crystal, method, remark, result
cubic La2O3(110) covered by BP(110), r2SCAN+rVV10, -, work of separation 0.837 J/m²; shortest distance across 1.39 Å; interface dipole 2.07 eV
P42/nmc ZrO2(101) on R-3m Cs2O(0001), r2SCAN+rVV10 with HSE06 band edges, -, valence offset (film less substrate) -4.85 eV; conduction offset (film less substrate) -1.43 eV
F-43m BeSe(110) on Fm-3m ZrO2(110), r2SCAN+rVV10 with HSE06 band edges, -, valence offset (film less substrate) 3.24 eV; conduction offset (film less substrate) 1.59 eV
Fm-3m Ni(100) on Pca21 ZrO2(100), r2SCAN+rVV10, -, shortest distance across 1.96 Å; interface dipole 0.559 eV
Sr-terminated SrHfO3(010) (orthorhombic perovskite type)/Cu(001) interface, r2SCAN+rVV10, this method failed a lab check: a work of adhesion's change between two substrates, work of separation 0.950 J/m²; work of adhesion (at most twice the metal's surface energy) 0.945 J/m²; contact angle 122 degrees
PbS(100)/ZnSnAs2(100) heterostructure, r2SCAN+rVV10 with HSE06 band edges, -, valence offset (film less substrate) -0.302 eV; conduction offset (film less substrate) -0.502 eV
Si-terminated Ti3SiC2(0001) (312 MAX type)/NiAl(110) interface, r2SCAN+rVV10, -, work of separation 3.07 J/m²; work of adhesion (at most twice the metal's surface energy) 3.07 J/m²; contact angle 57.6 degrees; spacing 1.88 Å
"ZnSe(110) covered by Dy(10-10), lattice match 2", r2SCAN+rVV10, -, shortest distance across 2.70 Å; interface dipole -1.04 eV